First-principles data

We ran LDA on Fe3Ir [No. 123] ((001) plane strained biaxially by +3.6%) and found that its net magnetic moment μ is 2.15 Bohr magnetons per atom. When Cs3RhCl6 [R-3] is calculated with GAM (remark: doubtful), the hole effective mass m_h* harmonically averaged over directions is 6.468 m0. We ran PBEsol on CoAg7 [Fm-3m] (remark: not the ground state) and found that its V/N is 16.0 Å³/atom. We ran r2SCAN on Y2SnC [No. 194] (-2.4% [11-20] uniaxial strain) and found that its DOS near E_F (about ±0.2 eV) is 0.333 states/eV per atom, its ΔE vs. the undeformed cell is 6.104 meV atom⁻¹ and its uniaxial normal stress (compression negative) is -3.568 GPa. When Zr4N2O5 [I4cm] is calculated with HSE06, the calculated lowest direct bandgap is 3.776 eV and the hole effective mass m_h* harmonically averaged over directions is 1.585 m0. When rhombohedral NiLa2MnO6 [R-3] is calculated with HSE06, the net magnetic moment μ is 0.50 Bohr magnetons per atom. As measured, NiLa2MnO6 (double perovskite, P21/c) has a saturation moment per atom of 0.496 μB (ceramic, low temperature). We ran HSE06+D3 on C5H4N2O3Se2 [No. 2] and found that its ρ_calc is 2.558 g cm⁻³, its mean nearest-neighbour distance is 1.248 Å, its cell length a is 5.976 Å, its lattice parameter b is 7.545 Å, its cell length c is 9.450 Å and its average nearest-neighbor distance at the 2-coordinate Se site is 1.891 Å. When Pt2Ag3 [No. 139] is calculated with HSEsol, the V/N is 15.8 Å³/atom. We ran optB88-vdW on C6H18AlCl3N2 [No. 62] (-1% [100] uniaxial strain) (remark: doubtful) and found that its hole effective mass m_h* harmonically averaged over directions is 3.121 m0. We ran PBEsol on Ga2Al4AsP5 [No. 156] and found that its calculated VBM–CBM gap is 1.26 eV. We ran MS2 on CaAl2S4 [I422] and found that its hole effective mass m_h* harmonically averaged over directions is 1.166 m0. When Sc4CSeS2 [No. 2] ((001) plane strained biaxially by +2.4%) is calculated with HSE06, the DOS near E_F (about ±0.4 eV) is 0.263 states/eV per atom, the ΔE vs. the undeformed cell is 13.10 meV atom⁻¹ and the mean in-plane stress σ_∥ (positive = tensile) is 4.943 GPa.